Calculations on a shorted capacitor of wurtzite Al0.67Sc0.33N (0001) between Ti-ended TiN(111) electrodes (8 cation planes thick, ordered alloy with zigzag chains of the rarer cation, rock-salt TiN strained to fit the film, abrupt single-domain model, with Ta in place of the metal of the electrode's first plane at its top interface, polarized toward the top interface, at the interface that the polarization points away from) with r²SCAN+rVV10 (remark: not checked against measurements; the electrode is strained by up to 5.6%) yield a number of contacts per unit area between film Sc and electrode Ti atoms of 14.5 per nm², a shortest Sc(film)–Ti(electrode) distance of 2.69 angstrom and a mean interfacial bond length between film Sc and electrode Ti of 3.18 angstrom.